Calculated properties

Formula & Symmetry & Case & Method & Remark & Result \\
\hline
TiZr2Si2 & No. 127 & - & DFT (r2SCAN) & - & resistivity ρ at 300 K 48.0 μΩ·cm \\
BaCaGa & P4/nmm & - & vdW-DF-cx & doubtful: it includes the strain energy of another functional's geometry & enthalpy of formation -0.32 eV per atom \\
MgZr3 & No. 139 & +1.5% biaxial (001) strain at constant perpendicular cell length & DFT-PBEsol & doubtful: the average over energy may be far from the value at the Fermi level itself, and can even change the other way & N(E) within ~0.2 eV of E_F 0.816 states/eV per atom \\
IrNiSi2 & No. 25 & - & DFT (r2SCAN) & - & unit-cell parameter a 2.912 Å; cell parameter along the b axis 3.469 Å; unit-cell edge length c 4.938 Å; ρ 10.22 g/cc; average nearest-neighbor distance 2.354 Å \\
Si3C & No. 156 & - & SOGGA & - & N(E) within ~0.4 eV of E_F 0.285 states/eV per atom \\
Tl2ZnSiTe4 & No. 121 & - & hybrid DFT (HSE06) & - & atomic volume 31.4 Å³ per atom \\
CsSiSe3 & No. 2 & - & DFT (r2SCAN) & - & ρ 3.921 g/cc \\
Nb3Au & P4/mmm & - & MS2 & - & N(E) within ~0.2 eV of E_F 1.005 states/eV per atom; avg. Fermi velocity v_F 3.331 10⁵ m/s \\
Cd3Zn3S5Se & No. 156 & - & DFT (r2SCAN) & - & minimum optical phonon frequency ω_min at the Γ point (imaginary modes negative) 28.51 cm-1; lattice thermal conductivity (κ_xx + κ_yy + κ_zz)/3 at 300 K 7.447 W m⁻¹ K⁻¹; lattice thermal conductivity perpendicular to the c axis at 300 K 8.372 W m⁻¹ K⁻¹; isotopically pure lattice thermal conductivity κ_pure at 300 K, averaged over x, y and z 7.714 W m⁻¹ K⁻¹ \\
HfZrS3Se & No. 6 & -2% [001] uniaxial strain & r2SCAN+D3(BJ) & - & minimum optical phonon frequency ω_min at the Γ point (imaginary modes negative) 67.26 cm-1 \\
CaSc2Cu3 & No. 123 & - & DFT (r2SCAN) & - & ρ 4.812 g/cc; average nearest-neighbor distance 2.804 Å; unit-cell parameter a 3.317 Å; unit-cell edge length c 10.05 Å; mean first-shell distance ⟨R⟩ for the Cu site 3.028 Å \\
Ba6Sr2MgCa3 & No. 44 & +1.5% [100] uniaxial strain & GAM & - & strain energy per atom 0.457 meV/atom; stress along the uniaxial loading direction (positive for tension) 0.278 GPa \\
Na2LiFe3O6 & No. 12 & - & hybrid DFT (HSE06) & - & calculated energy band gap 2.72 eV \\
MgRh2In & No. 123 & - & PET-OMat-S (machine-learned potential) & - & atomic volume 16.1 Å³ per atom \\
Cd3Zn2Se2Te3 & No. 160 & +0.75% (0001) biaxial strain & Stillinger-Weber (force field) & - & minimum optical phonon frequency ω_min at the Γ point (imaginary modes negative) 34.20 cm-1 \\
GaAl2N3 & No. 119 & -4.5% [001] uniaxial strain & DFT (r2SCAN) & - & avg. transverse strain ε_T 1.655 % \\